Calculated properties

With PET-MAD-S 1.6 (machine-learned potential), we obtain for K3NaF4 (Pm-3m, no. 221) (remark: doubtful: the cell and its end members may not have kept one structure) a NaF–KF mixing energy (Fm-3m endmembers as reference) of 59.38 meV atom⁻¹.